Q: What does r2SCAN-D4//ωB97X-D3(BJ) give for the gas-phase dissociative ionization e⁻ + P(NEtMe)2(OH) → P(NEtMe)(OH)⁺ + NEtMe + 2 e⁻ (remark: not checked against measurements)?
A: The thermodynamic threshold energy at 0 K is 8.62 eV.

Task: estimate the r2SCAN + harmonic transition-state theory result for F migration by the interstitial mechanism in MoC in P-6m2 (on the way F takes a site of C and pushes that atom out, in the slowest direction, within the (001) plane) (remark: not checked against measurements; most of the impurity would be trapped at vacancies, so a measured diffusivity would be lower).
Answer: log10 of the diffusion coefficient in m²/s at 100 °C -42.1, log10 of the diffusion coefficient in m²/s at 400 °C -26.3, log10 of the diffusion coefficient in m²/s at 800 °C -19.0, effective activation energy of diffusivity, −kB d(ln D)/d(1/T), at 400 °C 2.61 eV and log₁₀[D₀/(m² s⁻¹)] at 400 °C -6.7

Task: estimate the r2SCAN result for a Ca-for-Ce substitution in ceria (CeO₂) in Fm3̄m, cubic.
Answer: unpaired electron count at charge +1 1, unpaired electron count at charge -2 0.0 and Ca site-projected magnetic moment inside the PAW augmentation sphere, defect charge +1 0.00 Bohr magnetons

Task: estimate the r2SCAN result for zb-ZnO:Na,Ga with Na on 8.33% and Ga on 8.33% of cation sites (stress-free, one quasi-random Zn40Na4Ga4O48 cell) (remark: not checked against measurements).
Answer: E − Ewz 3.7 meV per formula unit

Q: What does r2SCAN give for substitutional Si on the Sb site at the Sb-core 30° Shockley partial in AlSb in F4̄3m, cubic (Burgers vector 1/6⟨112⟩, line along ⟨110⟩, glide plane (111), core structure: glide set, with its core atoms paired along the line, one defect per 17.5 Å of line)?
A: The distance between silicon and its closest atom in the bulk, charge -1 is 2.46 angstrom and the q_Löwdin(Si), bulk, defect charge -1 is -0.36 e.

Q: What does r2SCAN give for h-BN-like ZnO with 4.17% Sn and 4.17% compensating vacancies on the cation sublattice, constrained to be planar (stress-free, one quasi-random Zn44Sn2O48 cell) (remark: the same calculation in HSE06 missed its lab check)?
A: The calculated bandgap (counting any defect levels) is 1.30 eV.

Q: What does r2SCAN ΔSCF give for a Ga atom (with a share of the trapped electrons; neighbours O at 1.89, 1.89 and 1.96 Å; nearest metal Ga at 2.66 Å; 1.53 Å from the defect) at an O vacancy (charge 0; the missing O was bonded to 3 Ga; nearest metals Ga at 1.5 Å, Ga at 1.6 Å, Ga at 2.4 Å, In at 3.4 Å and Ga at 3.4 Å) in amorphous In-Ga oxide (In:Ga = 1:1) (remark: not checked against measurements; a learned potential made the glass)?
A: The core-electron binding energy shift ΔCEBE of Ga 2p from the Ga mean in the defect-free film is -0.40 eV.

Q: What does PW6B95-D3(BJ)//ωB97X-D3(BJ) give for the gas-phase ligand exchange between Sb(N(CH₃)₂)3 and Al(CH₃)₃ yielding Sb(N(CH₃)₂)2(CH₃) and Al(N(CH₃)₂)(CH₃)₂ (remark: not checked against measurements)?
A: The activation enthalpy at 298 K relative to the separated reactants on the singlet surface is -25.1 kJ/mol.

Q: What does optB88-vdW//rev-vdW-DF2 give for the reaction SiH2Br2* → SiH2Br* + Br* on Si-terminated ZrSi2(021) (axes c < a < b) (remark: the same calculation in rev-vdW-DF2 missed its lab check; the saddle is mainly another motion than the bond's breaking)?
A: The activation barrier relative to the adsorbed reactant is 0.25 eV and the transition-state energy relative to the gas-phase reactant is -0.33 eV.

Q: What does r2SCAN+rVV10 give for the band of the Hf-N stretch of NH2 bonded to Hf (mixed with the rock of CH3 bonded to N; 2 modes per cell) at the reacting site before the step N-Hf(NH2)(NMe2)2* + NH3 → N-Hf(NH2)2(NMe2)* + HNMe2 (earlier: Hf(NMe2)4 binds at N-H and loses NMe2 as HNMe2, then NH3 replaces the grafted group's NMe2 with NH2, releasing HNMe2) on β-Si₃N₄(0001) functionalized with NH₂ at 6.0/nm² and NH at 6.0/nm² (1.5 nm² cell) (remark: not checked against measurements; less sure, as it couples to atoms that were held)?
A: The infrared band strength per cell for out-of-plane polarisation is 22 km/mol.

Q: What does r2SCAN give for a Zn atom (bonded to 4 O; 3.03 Å from the defect) at interstitial H (charge -1; as H on metal; nearest metals In at 1.8 Å, In at 1.9 Å, Zn at 3.0 Å, In at 3.2 Å and Ga at 3.2 Å) in amorphous oxide with a metal composition of In:Ga:Zn = 3:2:1 (remark: not checked against measurements; a learned potential made the glass; usually not the lowest form at this charge; includes a lasting rearrangement of the glass; without the cell's charged background, about 0.2 eV higher per unit of positive charge; with the core hole its sign may differ)?
A: The initial-state Zn 1s core-level shift (CLS) from the mean Zn binding energy in the defect-free film is 0.09 eV and the initial-state Zn 1s core-level binding energy shift relative to the same atom in the defect-free structure is -0.05 eV.

Task: estimate the rev-vdW-DF2 result for the bilayer of WSSe (S-W-Se from the bottom) over WSSe (Se-W-S from the bottom) along the sliding path from AbA BcB to AbA CaC (under a vertical pressure of 1 GPa, sites lettered from the bottom, anions in capitals) (remark: not checked against measurements; sensitive to the choice of valence shells).
Answer: shear domain wall energy (Frenkel-Kontorova model) 1.171 eV/nm, γDW (tensile, Frenkel-Kontorova) 1.843 eV/nm and tensile soliton width (Frenkel-Kontorova model) 5.41 nm

Q: What does RPBE ΔSCF on r2SCAN+rVV10 geometries give for a C atom (bonded to O and Ni, and to Si of the surface) of intact adsorbed Ni(CO)4 on bare NiSi(010), in the setting Pnma, whose b is the shortest axis (coverage 0.89 per nm²) (remark: its lab check passed, but had no case like this; the thin slab distorts; the surface is metastable, as it has a lower form; partly dissociated, with a bond stretched by over 18%; at best metastable, as a reacted form is lower)?
A: The binding energy of the C 1s photoemission line (zero at the Fermi level, calibrated using one measured line) is 285.48 eV.

Q: What does r2SCAN+rVV10 give for the band of the bend of OH bonded to Si (mixed with the Si-O stretch of OH bonded to Si; the 2nd highest in wavenumber of 3 such; one mode per cell) at the reacting site before the step O-H* + O-Hf(OH)3* → (O)2Hf(OH)2* + H2O (earlier: HfCl4 binds at O-H and loses Cl as HCl, then H2O replaces the grafted group's Cl with OH, releasing HCl (three times)) on amorphous SiO₂ with a surface OH density of 4.1 nm⁻² (1.5 nm² cell) (remark: such values missed their lab check in r2SCAN+rVV10; one small patch, and a learned potential made the glass)?
A: The ν̃_harm is 1032 cm-1.

Q: What does harmonic transition-state theory on optB88-vdW//rev-vdW-DF2 give for the reaction Ir(MeCp)(chd)* → Ir(chd)* + (MeCp)* on Ir(111) precovered with 5.6 CO per nm² (1.61 nm² cell, chd: 1,3-cyclohexadiene) (remark: the same calculation in rev-vdW-DF2 missed its lab check on clean surfaces' barriers; DFT didn't follow the whole path)?
A: The log10 of the reverse rate constant in s⁻¹ at 300 °C, per site at unit coverages is -15.1.

Task: estimate the RPBE on r2SCAN geometries result for a knocked-on magnesium atom in MgO in Fm3̄m, cubic (bonded to 6 O, 184-atom cell at 0 K, kicked along [-1 0.09 0.76], 37° from pointing at a bonded neighbour, on a line that passes 0.5 Å from the Mg atom 2.9 Å ahead, one trajectory after a recoil of 74 eV) (remark: not checked against measurements).
Answer: max. PE over trajectory frames (perfect lattice taken as zero) 44.80 eV

Task: estimate the r2SCAN+rVV10 result for tetragonal P42/nmc Hf₀.₅Zr₀.₅O₂ with Mg and W substituting 3.12% and 3.12% of the cations, respectively (stress-free, one quasi-random Hf15Zr15MgWO64 cell) (remark: not checked against measurements).
Answer: calculated bandgap (counting any defect levels) 3.19 eV

Q: What does LAK on r2SCAN geometries give for an In atom (bonded to 7 O; 3.64 Å from the defect) at an O vacancy with one H 2.8 Å away (charge -1; as H on metal; the missing O was bonded to 2 In and 2 Ga; the metals nearest to the vacant site are In at 1.8 Å, Ga at 1.9 Å, In at 2.2 Å, Ga at 2.5 Å and Ga at 3.6 Å) in a-InGaO (In:Ga = 2:1) (remark: such values missed their lab check, which had only other elements; a learned potential made the glass; metals trap two of the electrons, and in HSE06 such forms are almost never as stable as charge +1; includes a lasting rearrangement of the glass)?
A: The indium-115 quadrupolar coupling C_Q is -231 MHz.

Q: What does LDA give for a bilayer of GaSe-type GaInS2 (S-Ga-In-S from the bottom) on SnS2 in AbC CbbC stacking (sites lettered from the bottom, anions in capitals, strained to a common lattice) (remark: not checked against measurements)?
A: The energy relative to AbC AccA stacking is 67.51 meV per unit cell, the d_int (distance between the layers' facing atomic planes) is 3.654 angstrom and the potential step (top vacuum minus bottom vacuum) is -364.6 mV.

Q: What does PBEsol give for V diffusion in bulk hcp Ru (remark: the same calculation in r2SCAN missed its lab check)?
A: The Em of the substitutional V–Ru vacancy pair is 2.22 eV.

Q: What does PBEsol on rescaled r2SCAN geometries give for N bound to the Ta vacancy in TaSi₂ in P6₂22, hexagonal (remark: not checked against measurements)?
A: The log10 of the vacancy-to-host-atom ratio at which half of the nitrogen is trapped at 100 °C is -14.4, the log10 of the vacancy-to-host-atom ratio at which half of the nitrogen is trapped at 400 °C is -8.3 and the log10 of the vacancy-to-host-atom ratio at which half of the nitrogen is trapped at 800 °C is -5.4.

Q: What does RPBE//r2SCAN+rVV10 give for the reaction SiCl4 → SiCl3* + Cl* (dissociative adsorption) on uncovered Al(111) surface (1.10 nm² cell) (remark: r2SCAN+rVV10 missed its lab check on barriers)?
A: The Ea from the adsorbed state is 1.06 eV, the ΔE‡ measured from the infinitely separated reactants is 1.23 eV, the backward reaction barrier is 1.41 eV and the overall energy barrier (largest rise from any state to a later one) is 1.23 eV.

Q: What does HSE06 on r2SCAN geometries give for the recoil ejection of H from the surface of AlN (101̄0) bearing one NH₂ on every topmost Al atom and one H on every topmost N atom (kick along the outward normal to the H atom, which has 1 H-N bond to the surface and is outermost, 0.93 nm² cell at 0 K) (remark: not checked against measurements)?
A: The unrelaxed binding energy of H (cost of removal as a neutral atom, all atoms fixed) is 5.03 eV.

Task: estimate the HSE06 on r2SCAN geometries result for an H atom (of a hydroxyl; nearest O at 1.008 and 1.65 Å; its O has Ga at 2.00 Å (which has 4 O), Zn at 2.01 Å (4 O), Ga at 2.19 Å (3 O)) at interstitial H (charge -1; as a hydroxyl; nearest metals Ga at 2.5 Å, Zn at 2.5 Å, Ga at 2.5 Å, Ga at 2.7 Å and Ga at 2.8 Å) in amorphous Ga-Zn oxide (Ga:Zn = 2:1) (remark: such values missed their lab check, which had only other elements; a learned potential made the glass; metals trap two of the electrons).
Answer: quadrupolar coupling C_Q(²H) 0.176 MHz and quadrupolar asymmetry parameter ηQ 0.09